DFT results

intermediate in the aqueous cleavage of the Si-C bond of SiF3-CH3 (a cluster model of a low-k organosilicate) by HF, 3 further explicit waters, etchant at 1 mol/L, associative path; at this point: adduct by ωB97M-V/SMD//B3LYP-D4 → bond order (Wiberg) of the Si–C linkage to the departing fragment 0.80, IAO partial charge of the central Si 1.95 e, IAO charge on the leaving C -0.94 e
second intermediate in the aqueous cleavage of the Si-C bond of SiF3-CH3 (a cluster model of a low-k organosilicate) by HF, 6 further explicit waters, etchant at 1 mol/L, associative path; at this point: adduct by ωB97M-V/SMD//B3LYP-D4 → bond order (Wiberg) of the Si–C linkage to the departing fragment 0.74, IAO partial charge of the central Si 1.89 e, IAO charge on the leaving C -0.93 e, Si-O Wiberg bond order (new bond) 0.32
transition state in the aqueous cleavage of the Si-C bond of Si(OSiH3)3-CH3 (a cluster model of a low-k organosilicate) by H3PO4, 3 further explicit waters, etchant at 1 mol/L, direct path with no adduct; at this point: Si-O forms, Si-C breaks and 2 H transfers by ωB97M-V/SMD//B3LYP-D4 → bond order (Wiberg) of the Si–C linkage to the departing fragment 0.47, IAO partial charge of the central Si 1.81 e, IAO charge on the leaving C -0.87 e, Si-O Wiberg bond order (forming bond) 0.47
intermediate in the aqueous cleavage of the Si-C bond of Si(OH)3-CH(SiH3)2 (a cluster model of SiC or SiCO) by HF, 3 further explicit waters, etchant at 1 mol/L, associative path; at this point: adduct by ωB97M-V/SMD//B3LYP-D4 → bond order (Wiberg) of the Si–C linkage to the departing fragment 0.69, IAO partial charge of the central Si 1.82 e, IAO charge on the leaving C -1.30 e, Si-F Wiberg bond order (new bond) 0.44
second intermediate in the aqueous cleavage of the Si-C bond of Si(OSiH3)2(OH)-CH3 (a cluster model of a low-k organosilicate) by acid hydrolysis with H3O⁺, 3 further explicit waters, etchant at 1 mol/L, dissociative path; at this point: with the bond whole by ωB97M-V/SMD//B3LYP-D4 → bond order (Wiberg) of the Si–C linkage to the departing fragment 0.17, IAO partial charge of the central Si 1.99 e, IAO charge on the leaving C -0.72 e
first transition state in the aqueous cleavage of the Si-C bond of Si(OH)3-CH3 (a cluster model of a low-k organosilicate) by two HF, 3 further explicit waters, etchant at 1 mol/L, its parts already together, associative path; at this point: Si-F forms by ωB97M-V/SMD//B3LYP-D4 → bond order (Wiberg) of the Si–C linkage to the departing fragment 0.81, IAO partial charge of the central Si 1.82 e, IAO charge on the leaving C -0.93 e, Si-F Wiberg bond order (forming bond) 0.21
transition state in the aqueous cleavage of the Si-C bond of Si(CH2SiH3)(OH)2-CH2SiH3 (a cluster model of SiC or SiCO) by water, 3 further explicit waters, in pure water, direct path with no adduct; at this point: Si-O forms, Si-C breaks and 4 H transfers by ωB97M-V/SMD//B3LYP-D4 → bond order (Wiberg) of the Si–C linkage to the departing fragment 0.17, IAO partial charge of the central Si 1.78 e, IAO charge on the leaving C -1.22 e, Si-O Wiberg bond order (forming bond) 0.65
second intermediate in the aqueous cleavage of the Si-C bond of Si(OSiH3)(OH)2-CH3 (a cluster model of a low-k organosilicate) by water, 3 further explicit waters, in pure water, associative path; at this point: adduct by ωB97M-V/SMD//B3LYP-D4 → bond order (Wiberg) of the Si–C linkage to the departing fragment 0.78, IAO partial charge of the central Si 1.79 e, IAO charge on the leaving C -0.93 e
intermediate in the aqueous cleavage of the Si-C bond of Si(OH)3-CH2Cl (a cluster model of a low-k film, as made or after a plasma) by HF2⁻, 3 further explicit waters, etchant at 1 mol/L, associative path; at this point: adduct by ωB97M-V/SMD//B3LYP-D4 → bond order (Wiberg) of the Si–C linkage to the departing fragment 0.71, IAO partial charge of the central Si 1.83 e, IAO charge on the leaving C -0.69 e, Si-F Wiberg bond order (new bond) 0.47
first transition state in the aqueous cleavage of the Si-C bond of SiF3-CH3 (a cluster model of a low-k organosilicate) by HF, 4 further explicit waters, etchant at 1 mol/L, associative path; at this point: Si-F forms and H transfer by ωB97M-V/SMD//B3LYP-D4 → bond order (Wiberg) of the Si–C linkage to the departing fragment 0.85, IAO partial charge of the central Si 1.99 e, IAO charge on the leaving C -0.95 e, Si-F Wiberg bond order (forming bond) 0.10
the intermediate in the aqueous cleavage of the Si-C bond of Si(OSiH3)3-CH3 (a cluster model of a low-k organosilicate) by OH⁻, 3 further explicit waters, etchant at 1 mol/L, associative path; at this point: adduct by ωB97M-V/SMD//B3LYP-D4 → bond order (Wiberg) of the Si–C linkage to the departing fragment 0.76, IAO partial charge of the central Si 1.76 e, IAO charge on the leaving C -0.91 e
first transition state in the aqueous cleavage of the Si-C bond of Si(OH)3-CH2OH (a cluster model of a low-k film, as made or after a plasma) by HF, 3 further explicit waters, etchant at 1 mol/L, associative path; at this point: Si-F forms and 3 H transfers by ωB97M-V/SMD//B3LYP-D4 → bond order (Wiberg) of the Si–C linkage to the departing fragment 0.74, IAO partial charge of the central Si 1.79 e, IAO charge on the leaving C -0.48 e, Si-F Wiberg bond order (forming bond) 0.32
first transition state in the aqueous cleavage of the Si-C bond of SiF3-CH3 (a cluster model of a low-k organosilicate) by water, 3 further explicit waters, in pure water, associative path; at this point: Si-O forms by ωB97M-V/SMD//B3LYP-D4 → bond order (Wiberg) of the Si–C linkage to the departing fragment 0.82, IAO partial charge of the central Si 1.96 e, IAO charge on the leaving C -0.94 e, Si-O Wiberg bond order (forming bond) 0.25
intermediate in the aqueous cleavage of the Si-C bond of Si(OSiH3)3-CH3 (a cluster model of a low-k organosilicate) by HF with H3O⁺, 3 further explicit waters, etchant at 1 mol/L, its parts already together, associative path; at this point: adduct by ωB97M-V/SMD//B3LYP-D4 → bond order (Wiberg) of the Si–C linkage to the departing fragment 0.80, IAO partial charge of the central Si 1.79 e, IAO charge on the leaving C -0.91 e, Si-F Wiberg bond order (new bond) 0.34
second intermediate in the aqueous cleavage of the Si-C bond of SiF3-CH2SiH3 (a cluster model of SiC or SiCO) by F⁻, 3 further explicit waters, etchant at 1 mol/L, associative path; at this point: adduct by ωB97M-V/SMD//B3LYP-D4 → bond order (Wiberg) of the Si–C linkage to the departing fragment 0.69, IAO partial charge of the central Si 1.90 e, IAO charge on the leaving C -1.11 e, Si-O Wiberg bond order (new bond) 0.33
the intermediate in the aqueous cleavage of the Si-C bond of Si(OH)3-CH2SiH3 (a cluster model of SiC or SiCO) by water, 4 further explicit waters, in pure water, associative path; at this point: adduct by ωB97M-V/SMD//B3LYP-D4 → bond order (Wiberg) of the Si–C linkage to the departing fragment 0.72, IAO partial charge of the central Si 1.77 e, IAO charge on the leaving C -1.11 e
intermediate in the aqueous cleavage of the Si-C bond of Si(OH)3-CH(SiH3)2 (a cluster model of SiC or SiCO) by F⁻, 3 further explicit waters, etchant at 1 mol/L, associative path; at this point: adduct by ωB97M-V/SMD//B3LYP-D4 → bond order (Wiberg) of the Si–C linkage to the departing fragment 0.70, IAO partial charge of the central Si 1.80 e, IAO charge on the leaving C -1.29 e, Si-F Wiberg bond order (new bond) 0.39
intermediate in the aqueous cleavage of the Si-C bond of Si(OH)3-CH(SiH3)2 (a cluster model of SiC or SiCO) by water, 3 further explicit waters, in pure water, associative path; at this point: adduct by ωB97M-V/SMD//B3LYP-D4 → bond order (Wiberg) of the Si–C linkage to the departing fragment 0.70, IAO partial charge of the central Si 1.77 e, IAO charge on the leaving C -1.29 e
the second transition state in the aqueous cleavage of the Si-C bond of Si(OH)3-CH3 (a cluster model of a low-k organosilicate) by F⁻, 3 further explicit waters, etchant at 1 mol/L, associative path; at this point: Si-C breaks and H transfer by ωB97M-V/SMD//B3LYP-D4 → bond order (Wiberg) of the Si–C linkage to the departing fragment 0.20, IAO partial charge of the central Si 1.92 e, IAO charge on the leaving C -1.02 e
first intermediate in the aqueous cleavage of the Si-C bond of Si(CH2SiH3)2(OH)-CH2SiH3 (a cluster model of SiC or SiCO) by acid hydrolysis with H3O⁺, 3 further explicit waters, etchant at 1 mol/L, dissociative path; at this point: with the bond whole by ωB97M-V/SMD//B3LYP-D4 → bond order (Wiberg) of the Si–C linkage to the departing fragment 0.17, IAO partial charge of the central Si 1.69 e, IAO charge on the leaving C -0.92 e
second transition state in the aqueous cleavage of the Si-C bond of Si(OH)3-CH2NH2 (a cluster model of a low-k film, as made or after a plasma) by HF2⁻, 3 further explicit waters, etchant at 1 mol/L, associative path; at this point: Si-C breaks and H transfer by ωB97M-V/SMD//B3LYP-D4 → bond order (Wiberg) of the Si–C linkage to the departing fragment 0.17, IAO partial charge of the central Si 1.93 e, IAO charge on the leaving C -0.70 e
second transition state in the aqueous cleavage of the Si-C bond of SiF3-CH3 (a cluster model of a low-k organosilicate) by two HF, 3 further explicit waters, etchant at 1 mol/L, its parts already together, associative path; at this point: Si-F forms, Si-C breaks and H transfer by ωB97M-V/SMD//B3LYP-D4 → bond order (Wiberg) of the Si–C linkage to the departing fragment 0.42, IAO partial charge of the central Si 2.04 e, IAO charge on the leaving C -0.85 e, Si-F Wiberg bond order (forming bond) 0.04
aqueous Si(CH3)3-CH3, before any attack on the bond shown by the dash by ωB97M-V/SMD//B3LYP-D4 → bond order (Wiberg) of the Si–C linkage to the departing fragment 0.85, IAO partial charge of the central Si 1.43 e, IAO charge on the leaving C -0.89 e, HOMO energy -10.368 eV, E(LUMO) (may correspond to a diffuse state) 1.235 eV
first transition state in the aqueous oxidation of the Si-C bond of Si(OH)3-CH2SiH3 (a cluster model of SiC or SiCO) by peracetic acid, 3 further explicit waters, etchant at 1 mol/L, multistep oxidation; at this point: Si-O forms and H transfer by ωB97M-V/SMD//B3LYP-D4 → bond order (Wiberg) of the Si–C linkage to the departing fragment 0.76, IAO partial charge of the central Si 1.81 e, IAO charge on the leaving C -1.13 e, Si-O Wiberg bond order (forming bond) 0.18